When intermetallic PdAlSn [F-43m] is calculated with PET-OMAD-S (machine-learned potential), the Hill shear modulus is 32.59 GPa, the VRH Young's modulus is 87.95 GPa, the elastic modulus C11 is 133.4 GPa, the elastic modulus C12 is 79.22 GPa, the elastic modulus C44 is 36.88 GPa and the Poisson's ratio νH in the Hill approximation is 0.349. When BaSrInAsO6 [F-43m] is calculated with MACE-MPA-0 (machine-learned potential), the Hill shear modulus is 82.13 GPa, the VRH Young's modulus is 205.5 GPa, the elastic modulus C11 is 244.9 GPa, the elastic modulus C12 is 84.22 GPa, the elastic modulus C44 is 83.34 GPa and the Poisson's ratio νH in the Hill approximation is 0.251. We ran DFT (PBEsol) on NaAgMgSnS4 [I-4] and found that its Hill shear modulus is 12.48 GPa, its VRH Young's modulus is 34.36 GPa, its elastic modulus C11 is 52.41 GPa, its elastic modulus C12 is 42.62 GPa and its elastic modulus C13 is 40.73 GPa. When Na2SiSO6 [R3] is calculated with SevenNet-0 (machine-learned potential), the Hill shear modulus is 58.51 GPa, the VRH Young's modulus is 149.4 GPa, the elastic modulus C11 is 257.0 GPa, the elastic modulus C12 is 96.11 GPa, the elastic modulus C13 is 32.46 GPa and the elastic modulus C33 is 194.5 GPa. We ran DFT (PBEsol) on the cesium copper chloride Cs2CuCl [Cmcm] and found that its Hill shear modulus is 5.89 GPa, its VRH Young's modulus is 14.90 GPa, its Poisson's ratio νH in the Hill approximation is 0.265, its aggregate compressional wave velocity VP is 2.208 km s⁻¹, its transverse sound velocity vt of the polycrystalline aggregate is 1.249 km s⁻¹ and its elastic Debye temperature θD is 120.8 K. When Zr2VC3 [I4/mmm] is calculated with PET-OMat-S (machine-learned potential), the Hill shear modulus is 157.6 GPa, the VRH Young's modulus is 381.4 GPa, the elastic modulus C11 is 423.8 GPa, the elastic modulus C12 is 138.6 GPa, the elastic modulus C13 is 93.65 GPa and the elastic modulus C33 is 475.2 GPa. When intermetallic Ca2PdPt3 [R-3m] is calculated with PET-OMat-S (machine-learned potential), the Hill shear modulus is 48.81 GPa, the VRH Young's modulus is 128.6 GPa, the ω_max(Γ) of the simulation cell is 226.5 cm⁻¹, the Poisson's ratio νH in the Hill approximation is 0.317, the aggregate compressional wave velocity VP is 4.040 km s⁻¹ and the transverse sound velocity vt of the polycrystalline aggregate is 2.090 km s⁻¹. When Na3ScP2O8 [C2/m] is calculated with SevenNet-0+D3(BJ) (machine-learned potential), the Hill shear modulus is 40.06 GPa, the VRH Young's modulus is 102.0 GPa, the Poisson's ratio νH in the Hill approximation is 0.273, the aggregate compressional wave velocity VP is 6.471 km s⁻¹, the transverse sound velocity vt of the polycrystalline aggregate is 3.619 km s⁻¹ and the elastic Debye temperature θD is 527.0 K. We ran PET-OMAD-S (machine-learned potential) on the calcium cadmium antimonide CaCd2Sb2 [C2/m] and found that its Hill shear modulus is 18.28 GPa, its VRH Young's modulus is 48.13 GPa, its ω_max(Γ) of the simulation cell is 170.4 cm⁻¹, its Poisson's ratio νH in the Hill approximation is 0.317, its aggregate compressional wave velocity VP is 3.350 km s⁻¹ and its transverse sound velocity vt of the polycrystalline aggregate is 1.736 km s⁻¹. We ran DFT (LDA) on intermetallic Mg2HgPb [Fm-3m] and found that its Hill shear modulus is 16.78 GPa, its VRH Young's modulus is 45.61 GPa, its elastic modulus C11 is 83.29 GPa, its elastic modulus C12 is 39.20 GPa, its elastic modulus C44 is 13.97 GPa and its Poisson's ratio νH in the Hill approximation is 0.359. When TlAlPAs [P3m1] is calculated with DFT (PBEsol), the Hill shear modulus is 29.54 GPa, the VRH Young's modulus is 76.57 GPa, the elastic modulus C11 is 104.7 GPa, the elastic modulus C12 is 46.40 GPa, the elastic modulus C13 is 33.47 GPa and the elastic modulus C33 is 127.7 GPa. We ran DFT (PBEsol) on Cd4Hg2S3Te2Se [Cm] and found that its Hill shear modulus is 14.53 GPa, its VRH Young's modulus is 39.75 GPa, its ω_max(Γ) of the simulation cell is 278.2 cm⁻¹, its ΔE_mix vs. Cm Cd4Hg2S3Te3 and Cm Cd4Hg2S3Se3 is 8.379 meV per atom, its Poisson's ratio νH in the Hill approximation is 0.368 and its aggregate compressional wave velocity VP is 3.337 km s⁻¹. When the magnesium vanadium oxide Mg3VO4 [P2/c] is calculated with DFT (PBEsol), the Hill shear modulus is 109.0 GPa, the VRH Young's modulus is 268.6 GPa, the largest atomic spin magnetic moment is 2.012 Bohr magnetons, the Poisson's ratio νH in the Hill approximation is 0.232 and the aggregate compressional wave velocity VP is 8.650 km s⁻¹. We ran PET-OMat-S (machine-learned potential) on Al2Ga3N4P [Imm2] and found that its Hill shear modulus is 82.91 GPa, its VRH Young's modulus is 207.8 GPa, its ω_max(Γ) of the simulation cell is 692.8 cm⁻¹, its ΔE_mix vs. Imm2 Al5N4P and Imm2 Ga5N4P is 8.403 meV per atom, its Poisson's ratio νH in the Hill approximation is 0.253 and its HV (empirical estimate) is 12.52 GPa. We ran PET-OMAD-S (machine-learned potential) on the vanadium palladium silicide V2PdSi2 [Immm] and found that its Hill shear modulus is 82.42 GPa, its VRH Young's modulus is 214.6 GPa, its Poisson's ratio νH in the Hill approximation is 0.302, its aggregate compressional wave velocity VP is 6.672 km s⁻¹, its transverse sound velocity vt of the polycrystalline aggregate is 3.555 km s⁻¹ and its elastic Debye temperature θD is 497.0 K. We ran PET-OMAD-S (machine-learned potential) on intermetallic Zr4NbV3W4 [P2/m] and found that its Hill shear modulus is 41.00 GPa, its VRH Young's modulus is 113.4 GPa, its ω_max(Γ) of the simulation cell is 315.9 cm⁻¹, its ΔE_mix vs. Imma ZrNbW and Imma ZrVW is 2.933 meV per atom, its Poisson's ratio νH in the Hill approximation is 0.383 and its aggregate compressional wave velocity VP is 4.507 km s⁻¹.